Calculated properties

Crystal  System  Functional  Remark  Mean ΔE_rxn per molecule [eV]  Energy change on re-adsorption of the most loosely bound inhibitor molecule [eV]
amorphous Al2O3 with 7.2 OH/nm²  full inhibitor layer of pentanenitrile (bound by BuCN + H* → C5H10N*), 1.11 nm² cell, 4.5 molecules per nm²  ωB97M-V//r2SCAN+rVV10  r2SCAN+rVV10 missed its lab check on layers' densities and losses; one patch of a glass that a learned potential made; sensitive to the site; the slab has a lower form; this layer may not form  -1.06  -0.85
Ru (0001), bare  full inhibitor layer of trichloro(propyl)silane (bound by Si(nPr)Cl3 → SiC3H7Cl* + 2 Cl*), 1.57 nm² cell, 1.3 molecules per nm²  r2SCAN+rVV10  this method missed its lab check on layers' densities and losses; the first product reacted further  -4.25  -4.21
bare TiN(100) slab  full inhibitor layer of 1-hexyne (bound by BuCCH → C6H9* + ½ H2), 1.78 nm² cell, 5.6 molecules per nm²  r2SCAN+rVV10  this method missed its lab check on layers' densities and losses; its electronic state is in doubt; the full layer is unfavourable at 200 °C and 100 Pa  -0.71  -0.68
amorphous Si3N4 with 4.3 NH2 and 4.3 NH per nm²  full inhibitor layer of methanethiol (bound by MeSH + NH2* → CH3S* + NH3), 1.16 nm² cell, 3.4 molecules per nm²  HSE06-D3(BJ)//r2SCAN+rVV10  r2SCAN+rVV10 missed its lab check on layers' densities and losses; one patch of a glass that a learned potential made; the slab has a lower form; this layer may not form  -0.24  -0.12
amorphous SiO2 with 4.1 OH/nm²  full inhibitor layer of trichloro(propyl)silane (bound by Si(nPr)Cl3 + H* → SiC3H7Cl2* + HCl), 1.45 nm² cell, 2.8 molecules per nm²  ωB97M-V//r2SCAN+rVV10  r2SCAN+rVV10 missed its lab check on layers' densities and losses; one patch of a glass that a learned potential made; the slab has a lower form; this layer may not form  -0.62  -0.56
amorphous HfO2 with 6.7 OH/nm²  full inhibitor layer of (dimethylamino)trimethylsilane (bound by SiMe3(NMe2) + H* → SiC3H9* + C2H7N), 1.19 nm² cell, 2.5 molecules per nm²  rev-vdW-DF2//r2SCAN+rVV10  r2SCAN+rVV10 missed its lab check on layers' densities and losses; one patch of a glass that a learned potential made; sensitive to the site  -0.82  -0.66
Mo (110), bare  full inhibitor layer of pentanenitrile (bound by BuCN → C5H8N* + ½ H2), 1.54 nm² cell, 2.6 molecules per nm²  optB88-vdW//r2SCAN+rVV10  r2SCAN+rVV10 missed its lab check on layers' densities and losses  -2.66  -2.16
Cu (110), bare  full inhibitor layer of aniline (bound by aniline → C6H6N* + ½ H2), 1.08 nm² cell, 3.7 molecules per nm²  r2SCAN+rVV10  this method missed its lab check on layers' densities and losses  -1.19  -1.17
bare C54-TiSi2(001)  full inhibitor layer of acetylacetone (enol) (bound by Hacac → C5H7O2* + H*), 1.57 nm² cell, 2.6 molecules per nm²  RPBE//r2SCAN+rVV10  r2SCAN+rVV10 missed its lab check on layers' densities and losses; the slab has a lower form  -1.23  -0.72
Co (0001), bare  full inhibitor layer of butanal (bound by butanal → C4H7O* + ½ H2), 1.47 nm² cell, 6.1 molecules per nm²  RPBE//r2SCAN+rVV10  r2SCAN+rVV10 missed its lab check on layers' densities and losses  0.71  1.26
W (110), bare  full inhibitor layer of butanethiol (bound by BuSH → C4H9* + S* + ½ H2), 1.48 nm² cell, 2.7 molecules per nm²  optB88-vdW//r2SCAN+rVV10  r2SCAN+rVV10 missed its lab check on layers' densities and losses; the first product reacted further; this form may be reached only by further steps  -3.89  -3.65
Pt (111), bare  full inhibitor layer of 3-hexyne (bound by hexyne → C6H9* + ½ H2), 1.67 nm² cell, 3.0 molecules per nm²  optB88-vdW//r2SCAN+rVV10  r2SCAN+rVV10 missed its lab check on layers' densities and losses  -1.84  -0.83
(0001) surface of wurtzite CoO bearing 5.7 bridging OH groups per square nanometre, representing cobalt native oxide  full inhibitor layer of butanethiol (bound by BuSH + OH* → C4H9S* + H2O), 1.40 nm² cell, 5.7 molecules per nm²  HSE06-D3(BJ)//r2SCAN+rVV10  r2SCAN+rVV10 missed its lab check on layers' densities and losses  -0.93  -0.95